Calculated properties

Al5 Ga2 P7 [R3m, rhombohedral] was studied in r²SCAN, where its formation enthalpy equals -0.7 eV atom⁻¹.
La2Rh4CoAs3 [P-4m2] was studied in HSE06 (remark: doubtful: it includes the strain energy of another functional's geometry), where its formation enthalpy equals -1.1 eV atom⁻¹.
Cl5 Cs1 F1 Tc1 Tl1 [P42mc, tetragonal] was studied in PBEsol, where its formation enthalpy equals -1.3 eV atom⁻¹.
C16H4F6P2Te2 [P-1, triclinic] was studied in r2SCAN+D3(BJ), where its formation enthalpy equals -0.3 eV atom⁻¹.